Within DFT-r2SCAN, tin-119 Mössbauer spectra of titanium tin sulfide TiSnS2 [P6_3/mmc, no. 194] is found to have a Sn isomer shift relative to CaSnO3 or SnO2 of 3.05 mm/s, a quadrupole splitting ΔE_Q of Sn of -1.00 mm/s, a V_zz(Sn) of 12.1 ×10²¹ V/m² and an EFG asymmetry parameter η at the Sn site of 0.00. Within DFT-r2SCAN, tin-119 Mössbauer spectra of SnMgGe2O6 [C2/c, no. 15] is found to have a Sn isomer shift relative to CaSnO3 or SnO2 of 3.04 mm/s, a quadrupole splitting ΔE_Q of Sn of 2.11 mm/s, a V_zz(Sn) of -25.3 ×10²¹ V/m² and an EFG asymmetry parameter η at the Sn site of 0.19. Tin-119 Mössbauer spectra of Ca-Pd-Au-Sn compound CaPd4AuSn2 [R-3m, no. 166] was studied in DFT-r2SCAN, where its Sn isomer shift relative to CaSnO3 or SnO2 equals 1.66 mm/s, its quadrupole splitting ΔE_Q of Sn equals -0.50 mm/s, its V_zz(Sn) equals 6.03 ×10²¹ V/m² and its EFG asymmetry parameter η at the Sn site equals 0.00. Tin-119 Mössbauer spectra of Lu-Cd-Sn compound LuCdSn [I4/mmm, no. 139] was studied in DFT-r2SCAN, where its Sn isomer shift relative to CaSnO3 or SnO2 equals 1.91 mm/s, its quadrupole splitting ΔE_Q of Sn equals -1.06 mm/s, its V_zz(Sn) equals 12.8 ×10²¹ V/m² and its EFG asymmetry parameter η at the Sn site equals 0.00. Tin-119 Mössbauer spectra of SnGe2Br6 [P-3m1, no. 164] was studied in r2SCAN+rVV10, where its Sn isomer shift relative to CaSnO3 or SnO2 equals 4.26 mm/s, its quadrupole splitting ΔE_Q of Sn equals 0.00 mm/s, its V_zz(Sn) equals 0.012 ×10²¹ V/m² and its EFG asymmetry parameter η at the Sn site equals 0.00. The 119Sn Mössbauer spectrum of CdSnSbP [I212121] was studied in r2SCAN+rVV10, where its Sn isomer shift relative to CaSnO3 or SnO2 equals 1.82 mm/s, its quadrupole splitting ΔE_Q of Sn equals 0.37 mm/s, its V_zz(Sn) equals -4.13 ×10²¹ V/m² and its EFG asymmetry parameter η at the Sn site equals 0.67. Within DFT-r2SCAN, tin-119 Mössbauer spectra of Sr-Ni-Sn compound SrNi2Sn2 [C2/m, no. 12] is found to have a Sn isomer shift relative to CaSnO3 or SnO2 of 1.87 mm/s, a quadrupole splitting ΔE_Q of Sn of -1.51 mm/s, a V_zz(Sn) of 18.2 ×10²¹ V/m² and an EFG asymmetry parameter η at the Sn site of 0.04. Within DFT-r2SCAN, the 119Sn Mössbauer spectrum of SrPdSn2Ge [I4mm] is found to have a Sn isomer shift relative to CaSnO3 or SnO2 of 2.22 mm/s, a quadrupole splitting ΔE_Q of Sn of -1.46 mm/s, a V_zz(Sn) of 17.3 ×10²¹ V/m² and an EFG asymmetry parameter η at the Sn site of 0.37. Within r2SCAN+rVV10, the 119Sn Mössbauer spectrum of SnCO3 [Pnma] is found to have a Sn isomer shift relative to CaSnO3 or SnO2 of 3.65 mm/s, a quadrupole splitting ΔE_Q of Sn of 1.67 mm/s, a V_zz(Sn) of -19.9 ×10²¹ V/m² and an EFG asymmetry parameter η at the Sn site of 0.25. Tin-119 Mössbauer spectra of Mg-Pd-Sn compound MgPdSn2 [Cmcm, no. 63] was studied in DFT-r2SCAN, where its Sn isomer shift relative to CaSnO3 or SnO2 equals 2.18 mm/s, its quadrupole splitting ΔE_Q of Sn equals -0.57 mm/s, its V_zz(Sn) equals 6.88 ×10²¹ V/m² and its EFG asymmetry parameter η at the Sn site equals 0.08. Tin-119 Mössbauer spectra of C4H10SeSn [P2_1/c, no. 14] was studied in r2SCAN+rVV10, where its Sn isomer shift relative to CaSnO3 or SnO2 equals 1.27 mm/s, its quadrupole splitting ΔE_Q of Sn equals -0.59 mm/s, its V_zz(Sn) equals 6.41 ×10²¹ V/m² and its EFG asymmetry parameter η at the Sn site equals 0.84. Tin-119 Mössbauer spectra of Ti-Nb-Sn compound TiNbSn [Cmcm, no. 63] was studied in DFT-r2SCAN, where its Sn isomer shift relative to CaSnO3 or SnO2 equals 1.62 mm/s, its quadrupole splitting ΔE_Q of Sn equals -0.46 mm/s, its V_zz(Sn) equals 5.16 ×10²¹ V/m² and its EFG asymmetry parameter η at the Sn site equals 0.70. Tin-119 Mössbauer spectra of magnesium tin telluride MgSn2Te4 [C2/m, no. 12] was studied in r2SCAN+rVV10, where its Sn isomer shift relative to CaSnO3 or SnO2 equals 3.19 mm/s, its quadrupole splitting ΔE_Q of Sn equals 1.16 mm/s, its V_zz(Sn) equals -14.0 ×10²¹ V/m² and its EFG asymmetry parameter η at the Sn site equals 0.00. Within DFT-r2SCAN, tin-119 Mössbauer spectra of Nb-Au-Sn compound Nb3AuSn [P2_1/m, no. 11] is found to have a Sn isomer shift relative to CaSnO3 or SnO2 of 1.66 mm/s, a quadrupole splitting ΔE_Q of Sn of 1.22 mm/s, a V_zz(Sn) of -12.8 ×10²¹ V/m² and an EFG asymmetry parameter η at the Sn site of 0.97. Tin-119 Mössbauer spectra of yttrium copper tin telluride YCuSnTe3 [Pnma, no. 62] was studied in r2SCAN+rVV10, where its Sn isomer shift relative to CaSnO3 or SnO2 equals 3.73 mm/s, its quadrupole splitting ΔE_Q of Sn equals -0.29 mm/s, its V_zz(Sn) equals 3.33 ×10²¹ V/m² and its EFG asymmetry parameter η at the Sn site equals 0.56. Within DFT-r2SCAN, tin-119 Mössbauer spectra of Hf-Cu-Sn compound Hf3Cu4Sn2 [P-62m, no. 189] is found to have a Sn isomer shift relative to CaSnO3 or SnO2 of 1.61 mm/s, a quadrupole splitting ΔE_Q of Sn of 0.60 mm/s, a V_zz(Sn) of -7.23 ×10²¹ V/m² and an EFG asymmetry parameter η at the Sn site of 0.00. Tin-119 Mössbauer spectra of silver aluminum tin telluride Ag2AlSnTe4 [I-4, no. 82] was studied in r2SCAN+rVV10, where its Sn isomer shift relative to CaSnO3 or SnO2 equals 3.05 mm/s, its quadrupole splitting ΔE_Q of Sn equals 0.12 mm/s, its V_zz(Sn) equals -1.45 ×10²¹ V/m² and its EFG asymmetry parameter η at the Sn site equals 0.00. The 119Sn Mössbauer spectrum of Tl2HgSn3Cl8 [R3m] was studied in r2SCAN+rVV10, where its Sn isomer shift relative to CaSnO3 or SnO2 equals 4.24 mm/s, its quadrupole splitting ΔE_Q of Sn equals 0.50 mm/s, its V_zz(Sn) equals -5.68 ×10²¹ V/m² and its EFG asymmetry parameter η at the Sn site equals 0.62. Tin-119 Mössbauer spectra of Cu-In-Sn compound Cu8In3Sn [P3m1, no. 156] was studied in DFT-r2SCAN, where its Sn isomer shift relative to CaSnO3 or SnO2 equals 2.09 mm/s. Within r2SCAN+rVV10, tin-119 Mössbauer spectra of SnSbS2Br [P2_1/m, no. 11] is found to have a Sn isomer shift relative to CaSnO3 or SnO2 of 3.24 mm/s, a quadrupole splitting ΔE_Q of Sn of 1.63 mm/s, a V_zz(Sn) of -18.7 ×10²¹ V/m² and an EFG asymmetry parameter η at the Sn site of 0.56. Within r2SCAN+rVV10, tin-119 Mössbauer spectra of silver tin selenide Ag4SnSe4 [Cmcm, no. 63] is found to have a Sn isomer shift relative to CaSnO3 or SnO2 of 1.77 mm/s, a quadrupole splitting ΔE_Q of Sn of -0.18 mm/s, a V_zz(Sn) of 1.96 ×10²¹ V/m² and an EFG asymmetry parameter η at the Sn site of 0.73. The 119Sn Mössbauer spectrum of LaScMgSn2 [I-4m2] was studied in DFT-r2SCAN, where its Sn isomer shift relative to CaSnO3 or SnO2 equals 1.86 mm/s, its quadrupole splitting ΔE_Q of Sn equals 1.32 mm/s, its V_zz(Sn) equals -14.6 ×10²¹ V/m² and its EFG asymmetry parameter η at the Sn site equals 0.75. The 119Sn Mössbauer spectrum of LiAcPt2Sn2 [P-3m1] was studied in DFT-r2SCAN, where its Sn isomer shift relative to CaSnO3 or SnO2 equals 1.74 mm/s, its quadrupole splitting ΔE_Q of Sn equals -0.85 mm/s, its V_zz(Sn) equals 10.3 ×10²¹ V/m² and its EFG asymmetry parameter η at the Sn site equals 0.00. Tin-119 Mössbauer spectra of chromium tin nitride Cr3SnN [P-4m2, no. 115] was studied in DFT-r2SCAN, where its Sn isomer shift relative to CaSnO3 or SnO2 equals 1.68 mm/s, its quadrupole splitting ΔE_Q of Sn equals -0.37 mm/s, its V_zz(Sn) equals 4.47 ×10²¹ V/m² and its EFG asymmetry parameter η at the Sn site equals 0.00.